Calculated properties

formula & symmetry & functional & result \\
\hline
copper chromium chloride Cu$_{5}$CrCl$_{12}$ & C2/m & r2SCAN+U+rVV10 & field gradient Vzz (Cr) 3.24 ×10²¹ V/m²; field gradient's asymmetry (Cr) 0.08; quadrupole coupling size (Cr) 11.7 MHz; highest NQR line (Cr) 5.87 MHz \\
manganese tantalum fluoride MnTa$_{2}$F$_{12}$ & P$\bar{1}$ & r2SCAN+U+rVV10 & field gradient Vzz (Mn) -1.00 ×10²¹ V/m²; field gradient's asymmetry (Mn) 0.77; quadrupole coupling size (Mn) 7.98 MHz; highest NQR line (Mn) 2.19 MHz; field gradient Vzz (Ta) 5.70 ×10²¹ V/m²; field gradient's asymmetry (Ta) 0.31 \\
intermetallic SrAgAuZn & R3m & DFT (r2SCAN) & field gradient Vzz (Sr) -4.44 ×10²¹ V/m²; field gradient's asymmetry (Sr) 0.00; quadrupole coupling size (Sr) 32.7 MHz; highest NQR line (Sr) 5.45 MHz; field gradient Vzz (Ag) 10.4 ×10²¹ V/m²; field gradient's asymmetry (Ag) 0.00 \\
O4 P1 Sr1 Tl1 & P2$_{1}$/m & r2SCAN+rVV10 & field gradient Vzz (Tl) 15.2 ×10²¹ V/m²; field gradient's asymmetry (Tl) 0.20; field gradient Vzz (Sr) -6.32 ×10²¹ V/m²; field gradient's asymmetry (Sr) 0.21; quadrupole coupling size (Sr) 46.6 MHz; highest NQR line (Sr) 7.74 MHz \\
gadolinium bismuth chromium oxide GdBi$_{3}$Cr$_{4}$O$_{12}$ & Pm & r2SCAN+U & field gradient Vzz (Gd) -11.5 ×10²¹ V/m²; field gradient's asymmetry (Gd) 0.46; quadrupole coupling size (Gd) 352 MHz; highest NQR line (Gd) 182 MHz \\
intermetallic Sc$_{4}$WRu$_{5}$ & P4/mmm & DFT (r2SCAN) & field gradient Vzz (W) -0.01 ×10²¹ V/m² \\
NiAs-type magnesium telluride & - & r2SCAN+rVV10 & field gradient Vzz (Mg) -0.134 ×10²¹ V/m²; field gradient's asymmetry (Mg) 0.00; quadrupole coupling size (Mg) 0.647 MHz; highest NQR line (Mg) 0.194 MHz; field gradient Vzz (Te) -0.75 ×10²¹ V/m²; field gradient's asymmetry (Te) 0.00 \\
intermetallic TiV$_{6}$Al$_{2}$ & C2/m & DFT (r2SCAN) & field gradient Vzz (Ti) 4.03 ×10²¹ V/m²; field gradient's asymmetry (Ti) 0.56; quadrupole coupling size (Ti) 24.1 MHz; highest NQR line (Ti) 4.99 MHz; field gradient Vzz (Al) 0.99 ×10²¹ V/m²; field gradient's asymmetry (Al) 0.41 \\
copper zinc fluoride CuZnF$_{5}$ & C2/c & DFT (r2SCAN) & field gradient Vzz (Cu) 5.01 ×10²¹ V/m²; field gradient's asymmetry (Cu) 0.29; quadrupole coupling size (Cu) 26.7 MHz; highest NQR line (Cu) 13.5 MHz; field gradient Vzz (Zn) -5.54 ×10²¹ V/m²; field gradient's asymmetry (Zn) 0.39 \\
bismuth platinum aluminum oxide BiPtAlO$_{6}$ & P$\bar{3}$1c & DFT (r2SCAN) & field gradient Vzz (Bi) -8.45 ×10²¹ V/m²; field gradient's asymmetry (Bi) 0.00; quadrupole coupling size (Bi) 86.2 MHz; highest NQR line (Bi) 14.4 MHz; field gradient Vzz (Al) 0.34 ×10²¹ V/m²; field gradient's asymmetry (Al) 0.00 \\
CeRhGe & Pnma & DFT (r2SCAN) & field gradient Vzz (Rh) -2.13 ×10²¹ V/m²; field gradient's asymmetry (Rh) 0.80; field gradient Vzz (Ge) -4.81 ×10²¹ V/m²; field gradient's asymmetry (Ge) 0.77; quadrupole coupling size (Ge) 22.8 MHz; highest NQR line (Ge) 3.61 MHz \\
RbBiPo2 & R-3m & r2SCAN+rVV10 & field gradient Vzz (Rb) -2.87 ×10²¹ V/m²; field gradient's asymmetry (Rb) 0.00; quadrupole coupling size (Rb) 9.26 MHz; highest NQR line (Rb) 4.63 MHz; field gradient Vzz (Bi) 0.22 ×10²¹ V/m²; field gradient's asymmetry (Bi) 0.00 \\